Compound	Symmetry	Case	Theory	Remark	Surface energy [J/m²]
BaLaNb2O3N3 (100)	Pc	-	r2SCAN	-	1.06
TaMo3 (111)	Fm-3m	-	r2SCAN	-	3.34
(SF3)(BF4)	P6_3mc	(10-10)-oriented surface	r2SCAN+rVV10	-	0.16
Li4Al8Nb3VN16 (10-1)	P2_1	-	r2SCAN	-	1.71
YRh3Bi2 (0001)	P6/mmm	-	r2SCAN+rVV10	-	0.60
Cr4Al	R-3m	(10-11) surface	r2SCAN	may be polar	2.52
Cs4Te2Se3S (001)	Pm	-	r2SCAN+rVV10	-	0.33
Cu2MnTe2 (0001)	R-3m	-	r2SCAN+rVV10	-	0.25
Pd5TlAs (112)	P4/mmm	-	r2SCAN	-	1.17
YNi4B (0001)	P6/mmm	nonmagnetic calculation	PBEsol	-	2.11
AgScSe2 (10-17)	R3m	-	r2SCAN	-	0.48
Pd5Zn2In2 (201)	P4/mmm	-	r2SCAN	-	1.17
FeSi2 (100)	P4/mmm	-	r2SCAN	-	1.94
WSbI (10-15)	P6_3mc	-	r2SCAN+rVV10	may be polar	0.36
Be2ClF7 (310)	Cc	-	r2SCAN+rVV10	-	0.42
tetragonal CdP2 (112)	-	-	r2SCAN	-	0.67